First-principles data

Calculations on a (110) slab of GaNi2Mg (thickness ≈ 8 Å, Al substituted for the outermost Ga) with mBEEF (remark: doubtful) yield a density of states within about 0.2 eV of the Fermi energy of 0.468 states/eV per atom.
Calculations on the (110) surface of MgHfZrPd [P4mm] (6.9 Å film) with r2SCAN meta-GGA yield an average nearest-neighbor distance ⟨dNN⟩ of 2.804 angstrom, an extent of the slab's atomic coordinates along the surface normal of 4.809 angstrom and a closest atom–atom distance of 2.690 angstrom.
Calculations on Zr2PtGa2 [P4/mbm] with DFT (PBEsol) yield a lowest optical phonon frequency at Γ (imaginary shown as negative) of -57.65 cm⁻¹.
Calculations on Sn3Si2 [Imma] with PET-OMAD-S (machine-learned potential) yield a bulk modulus B0 of 54 GPa.